Crystal, Symmetry, System, Functional, Remark, Result
SnCuScS3, Cmc2_1, "neutral vacant Sn site, pure-element reservoirs, 36-atom supercell", PBEsol, -, ΔE_f 1.24 eV
Ni3Mo, P6_3/mmc, "Re at the Mo position, on 1 of 6 sublattice sites", PBEsol, -, ΔE_sub 0.49 eV
MnCuZn6, P4/mmm, "neutral Cu vacancy, 32-atom cell, from the pure elements", r2SCAN+rVV10, doubtful: it includes the strain energy of another functional's geometry, ΔE_f 0.71 eV
NbSe2IBr, P-1, -, LDA, doubtful, orientationally averaged effective hole mass (harmonic average) 1.420 m0
Pd5Ir, P-6m2, "(11-20) surface, slab thickness = 4.1 Å", PBEsol, -, γ_surf 2.13 J/m2
Ga2CuPd3, C2/c, "Au at the Cu position, on 1 of 4 sublattice sites", r2SCAN, -, DOS within ~0.4 eV of E_F 0.249 states/eV per atom
InK2CsCl6, R3, "Ba at the K position (site 2 of 2), on 1 of 6 sublattice sites", HSE06, -, a-axis lattice constant 7.846 angstrom; cell parameter along the c axis 20.38 angstrom; ⟨d⟩ from the doped site to its 6 NNs 3.105 angstrom; ΔV_atom/V_atom 2.665 %
SnSi2Ge3, Pmm2, "Ga at the Sn position (site 2 of 2), on 1 of 8 sublattice sites", LDA, -, ΔE_sub -0.11 eV
GaNiPt4, Cmmm, "(100) surface, slab thickness = 7.8 Å", PBEsol, -, γ_surf 2.12 J/m2
Al10CuNiMo4, Pmmm, "neutral Mo on the Al site (next to 8 Al and 4 Mo), pure-element reservoirs, 32-atom supercell", r2SCAN, -, ΔE_f 1.35 eV
IrKCs2H6, Fm-3m, -, PBEsol, -, lowest Γ-point phonon frequency excluding acoustic modes (imaginary reported as negative) 69.49 1/cm; mean clamped-ion dielectric constant 3.690; orientationally averaged refractive index in the long-wavelength limit 1.921; double refraction (n_e − n_o) 0.000
Co5Ir4, -, "(110) slab, film thickness ~11 Å, {100}-oriented with respect to the parent cubic axes, Ru in place of the outermost Co", HSE06, -, theoretical energy gap 0.00 eV